DFT results

amorphous Hf49Al29Zr22 oxynitride with 13% N by DFT (r2SCAN) (remark: a learned potential made the glass) → static dielectric constant 20.610
melt-quenched amorphous 76.3ZnO·20.6WO3·3.1In2O3 by r2SCAN+rVV10 (remark: a learned potential made the glass) → material density 5.93 g cm⁻³
melt-quenched amorphous 25Na2O-75SiO2 (mol%) by r2SCAN+rVV10 (remark: a learned potential made the glass) → clamped-ion relative permittivity 2.25, static dielectric constant 5.84
melt-quenched amorphous 83.7SnO2·16.3Ga2O3 by r2SCAN+rVV10 (remark: a learned potential made the glass; this method failed its lab check; its conductivities tend to be low) → thermal conductivity at 300 K from Allen-Feldman theory 0.840 W/m-K, thermal diffusivity a (T = 300 K) 0.338 mm²/s
melt-quenched amorphous Al0.7Si0.3O1.1N0.367 by r2SCAN+rVV10 (remark: a learned potential made the glass; this method failed its lab check; its conductivities tend to be low) → thermal conductivity at 300 K from Allen-Feldman theory 1.32 W/m-K, thermal diffusivity a (T = 300 K) 0.581 mm²/s
melt-quenched amorphous Si40N40O20, copper interstitial, mean over sites by hybrid DFT (HSE06) (remark: this method missed its lab check in oxides; a learned potential made the glass; only 1 of 6 sites gave a value) → vertical defect level above E_v, charge state +1 to 0 4.29 eV, vertical charge transition level below the CBM, charge +1 to 0 0.34 eV
melt-quenched amorphous 64.5ZnO·26.2SnO2·9.3In2O3 by DFT (r2SCAN) (remark: a learned potential made the glass) → static dielectric constant 14.182
melt-quenched amorphous 64.6ZrO2·32.8HfO2·2.6La2O3 by r2SCAN+rVV10 (remark: a learned potential made the glass; this method failed its lab check; its conductivities tend to be low) → 600 K thermal conductivity by the Allen-Feldman (AF) method 1.08 W/m-K